Simulation summary

Compound, Symmetry, Case, Theory, Remark, Result
Al₂SSe, #160, (10-17) surface plane, r2SCAN, may be polar, surface energy 0.54 J/m²
GeSe₂, #43, As on the Se site, "the study of a defect (r²SCAN+rVV10, against HSE06's band edges)", -, "defect's formation energy in mid-gap, under the growth that favours it 0.96 eV"
As₂GeO₇, #34, -, r²SCAN+rVV10, -, bulk modulus 88 GPa
HgRaTe₂, #140, -, DD-r²SCANH with spin-orbit coupling, -, calculated band gap 2.15 eV
W12Ru24Pd6Be6B12H, Pm, no spin, r2SCAN, -, volume 11.8 Å³ per atom
Fe2CoRhPd, I4mm, -, r2SCAN, -, calculated band gap 0.00 eV
NiS₃Y₄, #13, "(121) surface plane, spin-paired calculation", r2SCAN, -, work function 2.97 eV
NaO₂₈STi₇V₇, #1, -, r²SCAN+U, the magnetic order is undecided, magnetic moment 0.23 μB per atom
Na2Pd3Pt3GeSi3, Pm, -, r2SCAN, -, formation energy -0.65 eV per atom
CdIn₂Se₄, #91, -, r²SCAN+rVV10, -, bulk modulus 64 GPa
CdO₈Sr₇, #225, -, r2SCAN, -, formation energy -2.74 eV per atom
BaAg2SiS4, I-42m, -, r2SCAN, -, density 4.58 g/cm³; energy above competing phases -26 meV/atom; cohesive energy 4.09 eV/atom
LiPd₂ScSe₂, #122, -, HSE06, -, calculated least direct gap 0.25 eV; calculated band gap with spin-orbit coupling 0.21 eV
AlB2P3, Cc, -, r2SCAN, -, magnetic moment 0.00 μB per atom
In₇N₈Tl, #156, -, r²SCAN+rVV10, -, formation energy -0.03 eV per atom
Li7Ag32AuF40, P4, -, r2SCAN, -, volume 13.1 Å³ per atom